{"formula": "substitutional Ru–V_Al pair diffusion along the Σ3 (112)[1-10] symmetric tilt grain boundary in CsCl-type IrAl", "xc": "DFT (PBEsol)", "remark": "not checked against measurements; the defect's lowest form includes an antisite, and might come apart; not relaxed in its magnetic state", "point-defect segregation energy from bulk IrAl (negative if exothermic) [eV]": -0.55}